Computed values

r²SCAN run on additional Cl atom in a-TiN, one cell, lowest-energy site, 5 × Ti at 2.34, 2.59, 2.66, 2.74, 2.75 Å (remark: a most stable site has a host atom moved to another place, and a lower one may have been missed; a learned potential made the glass) finished: vibrational frequency ν_min of Cl (lowest of 3 modes, fixed host) = 157 cm⁻¹, frequency of the second-lowest of the three chlorine vibrational modes with the host held fixed = 249 cm⁻¹, wavenumber of the highest of three localised chlorine modes in a rigid host = 335 cm⁻¹
rev-vdW-DF2 run on subsurface Cl_i in Ru(10-11), Cl coverage of 1.5 atoms/nm², most favorable site 2.15 to 4.3 Å beneath the surface (remark: metastable, as a structure with a displaced host atom lies over 1 eV lower) finished: vibrational wavenumber of Cl in the frozen host (lowest of its three modes) = 347 cm⁻¹, vibrational wavenumber of Cl in the frozen host (intermediate mode of three) = 419 cm⁻¹, wavenumber ν̃ of the highest of three localised chlorine vibrations in a static lattice = 441 cm⁻¹